We ran r²SCAN on Au2ZnSiS2Se2 (C2, No. 5) and found that its hole mass (harmonic mean over directions) is 0.778 m_e.

When Ti2Pt2GeSi (R3m, No. 160) is calculated with MGGAC, the hole mass (harmonic mean over directions) is 0.705 m_e.

When LaRuBiO6 (P312, No. 149) is calculated with r2SCAN+rVV10 (remark: doubtful), the hole mass (harmonic mean over directions) is 1.735 m_e.

We ran r²SCAN on Li2TiF6 (P-31m) (remark: doubtful) and found that its hole mass (harmonic mean over directions) is 2.188 m_e.

We ran HSE on Ga3AlN2P2 (Amm2, No. 38) and found that its hole mass (harmonic mean over directions) is 0.292 m_e.

We ran r2SCAN+rVV10 on ordered Ga0.625In0.375N (P3m1, No. 156) and found that its hole mass (harmonic mean over directions) is 0.439 m_e.

When Ca3Zn5O8 (P3m1) is calculated with SOGGA, the hole mass (harmonic mean over directions) is 1.158 m_e.

We ran AK13 on ordered Sc0.2Al0.8N (I-4m2, No. 119) (remark: doubtful) and found that its hole mass (harmonic mean over directions) is 1.472 m_e.

When Sc2YAlN4 (P3m1, No. 156) is calculated with r²SCAN, the hole mass (harmonic mean over directions) is 0.715 m_e.

We ran LMBJ on LiAlSe2 (lithium aluminum selenide) (P-4m2, No. 115) (remark: doubtful) and found that its hole mass (harmonic mean over directions) is 1.148 m_e.

We ran r²SCAN on KNaCa2F2Br4 (Amm2, No. 38) (remark: doubtful) and found that its hole mass (harmonic mean over directions) is 4.136 m_e.

When AlIn2Ga2As5 (Cm, No. 8) is calculated with GGA-PBEsol (remark: doubtful: the gap is so narrow that the bands may be inverted), the hole mass (harmonic mean over directions) is 0.050 m_e.

We ran r2SCAN+rVV10 on Zr3Se3S2Te (P1, No. 1) and found that its hole mass (harmonic mean over directions) is 0.340 m_e.

We ran r²SCAN on CaCdSn2O6 (Imm2, No. 44) (remark: doubtful) and found that its hole mass (harmonic mean over directions) is 1.982 m_e.

When HgZn4S4Se (R3m, No. 160) is calculated with TASK, the hole mass (harmonic mean over directions) is 0.498 m_e.

We ran r²SCAN on CsY2TlS4 (P-6m2, No. 187) and found that its hole mass (harmonic mean over directions) is 0.831 m_e.

We ran GGA-PBEsol on K2SrCdCl6 (Fm-3m, No. 225) (remark: doubtful) and found that its hole mass (harmonic mean over directions) is 0.923 m_e.

We ran mTASK on ScGe2TaO8 (I-4m2, No. 119) (remark: doubtful) and found that its hole mass (harmonic mean over directions) is 3.128 m_e.

We ran r²SCAN on CuCdAlS3 (Cm) (remark: doubtful) and found that its hole mass (harmonic mean over directions) is 1.023 m_e.

We ran HSE06+D3(BJ) on SnSi3S4Te4 (P1, No. 1) and found that its hole mass (harmonic mean over directions) is 1.365 m_e and its energy of mixing from SiSTe and SnSTe in the P21/c structure is 1.530 meV/atom.

When Ba2RhVO6 (Fm-3m, No. 225) is calculated with TASK (remark: doubtful), the hole mass (harmonic mean over directions) is 2.151 m_e.

We ran rVV10 on Cd2Al2Se3Te2 (P-3m1, No. 164) (remark: doubtful: two programs disagree under rVV10) and found that its hole mass (harmonic mean over directions) is 0.675 m_e.

When CuGaSTe (I2_12_12_1, No. 24) is calculated with LDA, the hole mass (harmonic mean over directions) is 0.168 m_e.

We ran vdW-DF-C09 on SrPbCdO2Br2 (Cm, No. 8) (remark: doubtful) and found that its hole mass (harmonic mean over directions) is 1.811 m_e.

When Li2AlH5 (P4/mmm) is calculated with r²SCAN, the hole mass (harmonic mean over directions) is 0.783 m_e.

We ran r²SCAN on Bi2InSbSe6 (Pm) and found that its hole mass (harmonic mean over directions) is 0.772 m_e, its highest zone-centre vibration of the computed cell is 201.0 cm⁻¹ and its energy of mixing from BiSbSe3 and BiInSe3 in the P21/m structure is 7.731 meV/atom.

When Rb2PdSeS (C2/m, No. 12) is calculated with HSE (remark: doubtful), the hole mass (harmonic mean over directions) is 1.158 m_e.

When CdHgZnS3 (P3m1, No. 156) is calculated with vdW-DF-cx, the hole mass (harmonic mean over directions) is 0.187 m_e.

We ran LAK on BaY2O4 (Fd-3m) and found that its hole mass (harmonic mean over directions) is 1.452 m_e.

We ran r²SCAN on Na2LiSbSe4 (I-4) and found that its hole mass (harmonic mean over directions) is 1.312 m_e.

We ran EV93 on Hf2PtSSe5 (P3m1, No. 156) and found that its hole mass (harmonic mean over directions) is 1.114 m_e.

When KLiZnTe2 (I-4m2, No. 119) is calculated with SOGGA (remark: doubtful), the hole mass (harmonic mean over directions) is 0.610 m_e.